We ran r2SCAN on Mn2Sb3V (No. 193) and found that its theoretical density is 6.69 g/cm^3, its E_coh per atom is 3.35 eV atom⁻¹ and its density of states at the Fermi energy is 0.364 per eV per atom.

When CuSe2TlZn (No. 119) is calculated with r2SCAN, the atomic volume is 22.4 Å3/atom.

When F3Fe (No. 155) is calculated with r2SCAN+U, the net spin moment is 0.00 μ_B/atom.

We ran PBE on LaTe2 (No. 62) and found that its formation energy from the elements is -1.27 eV atom⁻¹.